Simulation summary

- NaSc3Ga4Zr2N10 (R3m): r²SCAN enthalpy of formation -1.36 eV/atom